Crystal & Space group & Case & Functional & Remark & Result \\
\hline
the gas-phase ion-pair formation e⁻ + Mo(EtCp)2 → Mo(EtCp)⁺ (rearranged) + EtCp⁻ + e⁻ & - & - & ωB97M-V//ωB97X-D3(BJ) & not checked against measurements & thermochemical threshold at 0 K 9.38 eV \\
fluorinated wurtzite ZnO(0001), with 5.6 bridging F per nm² & - & band of the symmetric Zn-F stretch of F bonded to three Zn (mixed with the motion of the slab's own bonds; 6 modes per cell), supercell cross-section 1.1 nm² & rev-vdW-DF2 & such values missed their lab check in r2SCAN+rVV10; the slab has an unscreened polarization field; less sure, as it couples to atoms that were held & intensity-weighted mean harmonic frequency 353 cm⁻¹ \\
iridium (Ir) & #225 & freestanding 0.77 nm (100) film, slab of 4 atomic layers, ordered N adlayer (6.7 atoms/nm²) on the top surface & RPBE on rescaled r2SCAN geometries & this method missed its lab check on elements' work functions & average work function of the top and bottom surfaces 5.26 eV \\
amorphous multicomponent oxide with In, Ga and Zn cations in a mole ratio of 2:1:2 & - & O atom (neighbours Zn at 1.89 Å (which has 4 O), Zn at 1.94 Å (4 O), In at 2.08 Å (5 O)), defect-free, melt-quenched sample 1, broadened by 1 eV, energy scale aligned to the experimental peak of ZnO & r2SCAN with a full core hole & such values missed their lab check; a learned potential made the glass & O K-edge absorption threshold (taken at a cross-section of 0.25 Mb) 531.42 eV; center of mass of the O K-edge XAS spectrum between 528 and 548 eV 538.27 eV; location of the 1st of 3 maxima in the O K-edge absorption cross-section 534.8 eV; hν at the 2nd of 3 O K-edge absorption maxima 536.9 eV; oxygen K-edge NEXAFS peak position (3rd peak out of 3) 540.5 eV \\
ordered Hf0.5Zr0.5O2 & #65 & Al(Hf) defect & DFT-r2SCAN & this charge state isn't settled & shortest Al–O separation, defect charge +2 1.79 Å; Al displacement from the ideal lattice site, charge state +2 0.34 Å; shortest Al–O separation, defect charge 0 1.93 Å; Al displacement from the ideal lattice site, charge state 0 0.07 Å \\
isolated Ag⁰–Hf⁰ atom pair & - & head-on impact, CM-frame energies, lowest electronic state obtained & scalar-relativistic Hartree-Fock & not checked against measurements; lacks spin-orbit coupling, which matters here & distance of closest approach r_0 at E = 1 eV 2.316 Å; distance of closest approach r_0 at E = 3 eV 2.087 Å; distance of closest approach r_0 at E = 10 eV 1.767 Å; distance of closest approach r_0 at E = 30 eV 1.480 Å; distance of closest approach r_0 at E = 100 eV 1.193 Å \\
the reaction RuCp2* → Ru(Cp)* + (Cp)* on Ru(0001) precovered with 10.1 O per nm² & - & 1.59 nm² cell & RPBE//rev-vdW-DF2 & DFT didn't follow the whole path; it binds differently on the clean surface; the clean surface's value is doubtful & ΔE_TS relative to the clean surface (gas-phase reference for both) 1.04 eV \\
step in which adsorbed Al(CH3)3 and adsorbed TaF5 react to give adsorbed Al(CH3)3F and adsorbed TaF4 on Al-terminated Al3Ta(110) & - & - & r2SCAN+rVV10//rev-vdW-DF2 & the same calculation in rev-vdW-DF2 missed its lab check; further bonds break past the saddle & reaction barrier referenced to the separately adsorbed reactants 2.03 eV \\
beryllium telluride (BeTe) & #216 & shifted (110) antiphase boundary, after in-plane rigid-body translation from the ideal structure, repeat period 30 Å & TASK on r2SCAN geometries & not checked against measurements & calculated BGN 0.128 eV; valence band edge shift with respect to the perfect crystal 0.082 eV; conduction band offset relative to the perfect crystal (positive upward) -0.046 eV \\
Cl atom loss from gaseous IrCl(PF3)2 to form Ir(PF3)2 & - & - & r2SCAN-D4//ωB97X-D3(BJ) & not checked against measurements & energy required to break the bond at T = 0 K 4.59 eV \\
polar orthorhombic (Pca21) Hf0.5Zr0.5O2 with Sc on 12.5% of the cation sites and compensating vacancies on 3.12% of the O sites & - & film orientation (111), 0% biaxial strain, Hf14Zr14Sc4O62 simulation cell, one quasi-random structure & r2SCAN+rVV10 & - & Bader charge of Sc (average) 2.12 e; Bader charge of Hf (average) 2.72 e; Bader charge of Zr (average) 2.68 e; Bader charge of O (average) -1.36 e \\
bare W(110) versus 4H-SiC(0001), with one H on each top Si atom & - & initial uptake of tetrakis(dimethylamido)hafnium after the inhibitor aniline (100 Pa; a layer with a one-molecule gap in each cell wherever it stays), P_prec = 10 Pa & transition-state theory on r2SCAN+rVV10 (no better than guessing on published processes) & this method missed its lab check on sticking probabilities; first steps on ideal surfaces, not a film's selectivity; this approach missed its lab check on selectivity; uptake on H-terminated SiC is rough; uptake on W(110) may be too high & log10 of the uptake rate on W(110) over that on H-terminated SiC (150 °C) 14.5; log10 of the uptake rate on W(110) over that on H-terminated SiC (250 °C) 13.6; log10 of the uptake rate on W(110) over that on H-terminated SiC (350 °C) 12.8 \\
(0001)-oriented β-Si3N4 with 6.0 NH2 and 6.0 NH surface species per nm² & - & band of the wag of NH2 bonded to Hf and Si (mixed with the twist of NH2 bonded to Hf and Si; the higher in wavenumber of 2 such; one mode per cell) at the reacting site after the step N-HfCl3* + NH3 → N-HfCl2(NH2)* + HCl (earlier: HfCl4 binds at N-H and loses Cl as HCl), supercell cross-section 1.5 nm² & r2SCAN+rVV10 & the product may have lower forms & band composition (share of the assigned motion) 71 % \\
am-SiO2 with a surface F concentration of 4.1 at./nm² & - & O atom (in C4H8O; bonded to C, and to Si of the surface) of reacted butanal (inserted into a surface Si-O bond), at a coverage of 0.69/nm² & r2SCAN on r2SCAN+rVV10 geometries & one small patch, and a learned potential made the glass; the surface is metastable, as it has a lower form; other products may be lower & ground-state q_Bader(O) -1.40 e; Bader atomic charge q(O) in the core-hole final state, hole charge counted -0.79 e; gain in QTAIM electron population of the adsorbate due to the core hole (exaggerates the charge transfer) 0.26 \\
the Pd adatom on Pd/Si-terminated Fe2P-type Pd2Si(10-10) & - & ideal cut, lowest-energy termination & DFT-r2SCAN & not checked against measurements; the vibrations may not be converged with the k-points; a lower path may exist; the crystal distorts easily, so it may depend on the cell; may be far off, as the crystal is nearly unstable & ν_0 across [001] from the Vineyard formula 1.2 THz \\
complexation reaction [Ge(OH)4] + H3PO4 → [Ge(H2PO4)(OH)3(H2O)] in water & - & ligand, in any protonation state: phosphate & PBE0-D3(BJ)/SMD//B3LYP-D4 with no outer waters & not checked against measurements, and ωB97M-V/SMD's mean absolute error on binding constants is 8.1 log units & log K value for the reaction at 25 °C -1.9 \\